## Mn7VC (space group P4/mmm)
r2SCAN results
maximum local magnetic moment: 3.83 μ_B
μ0M: 0.30 T
modulus of the electron spin polarization P(EF): 40 %

## NiFe2Sb2 (space group P-6m2)
r2SCAN results
maximum local magnetic moment: 2.77 μ_B
μ0M: 0.00 T
modulus of the electron spin polarization P(EF): 0.00 %
energy of the lowest non-ferromagnetic order relative to the ferromagnetic state: -47.7 meV per magnetic atom

## BiAlV3 (space group R3m)
r2SCAN+rVV10 results
maximum local magnetic moment: 2.00 μ_B
μ0M: 0.02 T
modulus of the electron spin polarization P(EF): 59 %

## NbNi2O5 (space group Pbcn)
HSE06 results
remark: the magnetic order is undecided
maximum local magnetic moment: 1.69 μ_B
μ0M: 0.00 T
energy of the lowest non-ferromagnetic order relative to the ferromagnetic state: -48 meV per magnetic atom

## FeScC (space group P42/mmc)
r2SCAN results
maximum local magnetic moment: 1.85 μ_B
μ0M: 0.00 T
modulus of the electron spin polarization P(EF): 0.00 %
energy of the lowest non-ferromagnetic order relative to the ferromagnetic state: -196 meV per magnetic atom

## Sc2Co2Se5 (space group C2/m)
r2SCAN+rVV10 results
maximum local magnetic moment: 2.36 μ_B
μ0M: 0.00 T
energy of the lowest non-ferromagnetic order relative to the ferromagnetic state: -144 meV per magnetic atom

## Ru2YO6 (space group P-31m)
r2SCAN results
maximum local magnetic moment: 1.34 μ_B
μ0M: 0.00 T
energy of the lowest non-ferromagnetic order relative to the ferromagnetic state: -13.5 meV per magnetic atom

## RuZrCu2O6 (space group P21)
r2SCAN results
maximum local magnetic moment: 0.99 μ_B
μ0M: 0.00 T

## V6Ta2La3SrNa4O24 (space group P1)
r2SCAN results
maximum local magnetic moment: 0.97 μ_B
μ0M: 0.18 T
modulus of the electron spin polarization P(EF): 100 %
energy of the lowest non-ferromagnetic order relative to the ferromagnetic state: 5 meV per magnetic atom

## Au2O2F6 (space group P-31m)
r2SCAN+rVV10 results
remark: the magnetic order is undecided
maximum local magnetic moment: 0.88 μ_B
μ0M: 0.11 T
energy of the lowest non-ferromagnetic order relative to the ferromagnetic state: -164 meV per magnetic atom

## RuO3 (ruthenium trioxide) (space group P21)
r2SCAN+rVV10 results
maximum local magnetic moment: 0.57 μ_B
μ0M: 0.00 T
energy of the lowest non-ferromagnetic order relative to the ferromagnetic state: -78 meV per magnetic atom

## Mo3InF12 (space group P21/c)
r2SCAN results
maximum local magnetic moment: 1.69 μ_B
μ0M: 0.00 T
energy of the lowest non-ferromagnetic order relative to the ferromagnetic state: -37 meV per magnetic atom

## Hf3O4 (space group P2/m)
r2SCAN results
remark: the magnetic order is undecided
maximum local magnetic moment: 0.18 μ_B
μ0M: 0.03 T
modulus of the electron spin polarization P(EF): 19 %

## FeOBr (iron(III) oxybromide) (space group P3m1)
r2SCAN+U+rVV10 results
maximum local magnetic moment: 3.80 μ_B
μ0M: 0.00 T
energy of the lowest non-ferromagnetic order relative to the ferromagnetic state: -87 meV per magnetic atom

## CrMgN2 (space group R-3m)
PBEsol results
maximum local magnetic moment: 1.26 μ_B
μ0M: 0.00 T
modulus of the electron spin polarization P(EF): 0.00 %
energy of the lowest non-ferromagnetic order relative to the ferromagnetic state: -56 meV per magnetic atom

## Os3TiSc2Bi3K2O18 (space group P3)
HSE06 results
maximum local magnetic moment: 1.37 μ_B
μ0M: 0.00 T
energy of the lowest non-ferromagnetic order relative to the ferromagnetic state: -59 meV per magnetic atom